According to r2SCAN+rVV10, As2I4 (arsenic diiodide) (P-1) has a formation energy per atom of -0.2 eV per atom.